At the r²SCAN on HSE06 geometries level, an iron–indium defect pair (Fe<sub>i</sub>–In<sub>Si</sub>) in diamond cubic Si (Fd-3m) (charge +1, spin 2, about Cs symmetry, nucleus: Fe with 9 Si at 2.41 to 2.85 Å and 1 In at 2.77 Å, part of the defect and with the most spin) shows an integrated spin magnetization in the atom's Voronoi volume of 2.697 electrons.